First-principles data

O$_6$PbSn$_2$Sr in Imm2, neutral tin vacancy defect, 30-atom cell by MS-PBEl => calculated largest spacing between adjacent energy levels near the Fermi level 1.328 eV, calculated HOMO-LUMO gap 0.578 eV